Calculated properties

With r2SCAN, we obtain for Ag13Au3 (Amm2) a mean Bader basin volume (Ag) of 16.8 Å³ and a mean Bader basin volume (Au) of 19.7 Å³.
With r2SCAN, we obtain for ZrCo2Si2 (I4/mmm) a mean Bader basin volume (Zr) of 13.4 Å³, a mean Bader basin volume (Co) of 12.9 Å³ and a mean Bader basin volume (Si) of 13.6 Å³.
With r2SCAN, we obtain for Ti6CoTe2 (P-62m) a mean Bader basin volume (Ti) of 12.7 Å³, a mean Bader basin volume (Co) of 21.5 Å³ and a mean Bader basin volume (Te) of 28.7 Å³.
Calculations on Ca3Ir4Ga4 (I-43m) with r2SCAN yield a mean Bader basin volume (Ca) of 14.7 Å³, a mean Bader basin volume (Ir) of 25.5 Å³ and a mean Bader basin volume (Ga) of 18.8 Å³.
With r2SCAN+rVV10, we obtain for AlCr2Te4 (Fd-3m) a mean Bader basin volume (Al) of 9.8 Å³, a mean Bader basin volume (Cr) of 12.7 Å³ and a mean Bader basin volume (Te) of 38.4 Å³.
With r2SCAN, we obtain for chalcopyrite AgInS2 (I-42d) a mean Bader basin volume (Ag) of 22.8 Å³, a mean Bader basin volume (In) of 19.1 Å³ and a mean Bader basin volume (S) of 28.3 Å³.
With r2SCAN, we obtain for Ta3CrB8 (P6/mmm) a mean Bader basin volume (Ta) of 11.3 Å³, a mean Bader basin volume (Cr) of 8.6 Å³ and a mean Bader basin volume (B) of 8.0 Å³.
With r2SCAN+U, we obtain for Tl2Pu2Br7 (Cmmm) a mean Bader basin volume (Tl) of 35.2 Å³, a mean Bader basin volume (Pu) of 23.4 Å³ and a mean Bader basin volume (Br) of 38.2 Å³.